First-principles data

crystal; symmetry; functional; ΔEf [eV atom⁻¹]
monoclinic Ag2TeO2; P2_1; r²SCAN+rVV10; -0.63
rhombohedral Co2B6O12ClF2N; R-3; r²SCAN+U+rVV10; -2.06
trigonal ScHfC2N5; P3c1; r²SCAN+rVV10; -1.01
orthorhombic FeCsO2; Pnma; DFT-HSE06; -1.75